When Mn on the Mg site (MnMg) in MgSn2 in R32 (1 in 8) is calculated with HSE, the spin polarisation near the Fermi level is 1.25 %, the total spin magnetic moment of the cell is 3.995 μB and the maximum atom-resolved spin moment is 4.390 μB.

We ran HSE on the (110) surface of Sc5CoAg4 in P4/mmm (4.6 Å film) (remark: doubtful) and found that its spin polarisation near the Fermi level is 13.66 %.

When Zn on the Al site (ZnAl) (site 1 of 4) in NiCu3Al2 in P3m1 (25% Zn) is calculated with r²SCAN, the spin polarisation near the Fermi level is -14.57 % and the maximum atom-resolved spin moment is 0.431 μB.

We ran r²SCAN on Mn on the Ru site (MnRu) (14-fold site) in Ru2PtNiAl4 in P4mm (1 in 8) and found that its spin polarisation near the Fermi level is -2.39 % and its maximum atom-resolved spin moment is 3.490 μB.

We ran vdW-DF on the (100) surface of Co2AgCu in I4/mmm (3.6 Å film) (remark: doubtful) and found that its spin polarisation near the Fermi level is -68.19 %.

We ran r2SCAN-L on Cu on the Co site (CuCo) in rubidium cobalt fluoride (RbCoF3) in P4/mmm (1 in 6) and found that its spin polarisation near the Fermi level is 9.01 %, its total spin magnetic moment of the cell is 2.389 μB and its maximum atom-resolved spin moment is 2.741 μB.

We ran r2SCAN+D3(BJ) on elpasolite Rb2NaTiF6 and found that its spin polarisation near the Fermi level is 100 % and its maximum atom-resolved spin moment is 0.784 μB.

When a (110) slab of Fe5CoNi4 in P4/mmm (5.2 Å film) is calculated with HSE (remark: doubtful), the spin polarisation near the Fermi level is 0.60 %.

When Pb on the Ta site (PbTa) in TaMn2Ge in P4/mmm (1 in 8) is calculated with r²SCAN (remark: doubtful: the average over energy may be far from the value at the Fermi level itself, and can even change the other way), the spin polarisation near the Fermi level is -12.08 %.

We ran r2SCAN+rVV10 on Ga on the Si site (GaSi) in CoPdSi in P4/nmm (1 in 8) (remark: doubtful) and found that its spin polarisation near the Fermi level is -35.45 % and its total spin magnetic moment of the cell is 5.502 μB.

We ran r²SCAN on VIrCoAl in F-43m (remark: doubtful: the average over energy may be far from the value at the Fermi level itself, and can even change the other way) and found that its spin polarisation near the Fermi level is 91.08 %.

When CrRu5Si4 in P4/mmm is calculated with HISS (remark: not the ground state; doubtful), the spin polarisation near the Fermi level is 24.68 %.

We ran GGA-PBEsol on Ca4CuAg3Co2O4S4 in C222 and found that its spin polarisation near the Fermi level is -74.31 %.

We ran HSE on Hf substituting for Ti in Ti2Co3Ni in R-3m (1 in 8) and found that its spin polarisation near the Fermi level is -19.84 %, its total spin magnetic moment of the cell is 9.579 μB and its maximum atom-resolved spin moment is 1.910 μB.

When a (11-20) slab of CrIr in P-6m2 (4.0 Å film) is calculated with GGA-PBEsol (remark: doubtful), the spin polarisation near the Fermi level is 6.21 %.

We ran r²SCAN on a (110) slab of MoCo2Al in Fm-3m (4.1 Å film) and found that its spin polarisation near the Fermi level is -41.78 % and its maximum atom-resolved spin moment is 0.848 μB.

We ran r2SCAN+rVV10 on a (001) slab of Mn6Co5Ni in Immm (6.0 Å film) (remark: doubtful) and found that its spin polarisation near the Fermi level is -20.21 %.

When Cs2KVCl6 in Fm-3m is calculated with GGA-PBEsol, the spin polarisation near the Fermi level is 100 % and the maximum atom-resolved spin moment is 1.828 μB.

When SrCaCoMoO6 in I-4 is calculated with GGA-PBEsol (remark: doubtful: two programs disagree under PBEsol), the spin polarisation near the Fermi level is -70.16 %.

When a thin (101)-oriented layer of MnFe2Al3 (about 8 Å thick ({310} on the underlying cubic axes), with Cd for the outermost Al) is calculated with GGA-PBEsol (remark: doubtful), the spin polarisation near the Fermi level is -59.24 %.

When the (110) surface of MgMnAu2 in P4/mmm (6.8 Å film) is calculated with GGA-PBEsol (remark: doubtful), the spin polarisation near the Fermi level is -33.53 %.

When a (101) slab of Nb5Mo4Fe in P4/mmm (9.3 Å film) is calculated with HSE, the spin polarisation near the Fermi level is 5.27 %.

When a (10-10) slab of EuHgPb in P63mc (17.2 Å film) is calculated with HSE, the spin polarisation near the Fermi level is 33.68 % and the maximum atom-resolved spin moment is 7.056 μB.

When a (110) slab of Fe4PtNi in Pmmm (4.2 Å film) is calculated with HSE12s (remark: doubtful), the spin polarisation near the Fermi level is -17.67 %.

We ran v2-sregTM on Zn4RuO6 in R-3c and found that its spin polarisation near the Fermi level is -95.66 % and its maximum atom-resolved spin moment is 1.468 μB.

When Hg on the Au site (HgAu) in Pd2NiAu in P4/mmm (1 in 8) is calculated with r²SCAN (remark: doubtful: the average over energy may be far from the value at the Fermi level itself, and can even change the other way), the spin polarisation near the Fermi level is -62.33 %.

When Mn substituting for V (site 2 of 2) in Ta3NbV2C6 in P3m1 (1 in 8) is calculated with GGA-PBEsol, the spin polarisation near the Fermi level is 3.88 %, the total spin magnetic moment of the cell is 2.07 μB and the maximum atom-resolved spin moment is 1.852 μB.

We ran HSE on Fe on the Pt site (FePt) in Pt2Sn3 in P63/mmc (8.33% Fe) and found that its spin polarisation near the Fermi level is -2.74 %, its total spin magnetic moment of the cell is 2.409 μB and its maximum atom-resolved spin moment is 3.037 μB.

When Cu on the Ru site (CuRu) in Ba3CaRu2O9 in P-3m1 (25% Cu) is calculated with r²SCAN, the spin polarisation near the Fermi level is 36.45 %.

When IrCo2 in P-6m2 is calculated with HSE (remark: not the ground state; doubtful: the run may have ended in a false, metastable or unconverged electronic or spin state), the spin polarisation near the Fermi level is -34.76 % and the maximum atom-resolved spin moment is 2.251 μB.

When Sr substituting for Eu in EuLaI4 in C2/c (1 in 4) is calculated with HSE, the spin polarisation near the Fermi level is 14.75 %, the total spin magnetic moment of the cell is 21.63 μB and the maximum atom-resolved spin moment is 6.995 μB.

We ran GGA-PBEsol on a neutral Sc-site vacancy (VSc) (12-fold site) in Sc3CoIn2 in P4/mmm (24-atom cell) and found that its spin polarisation near the Fermi level is -0.14 %, its total spin magnetic moment of the cell is 1.995 μB and its maximum atom-resolved spin moment is 0.732 μB.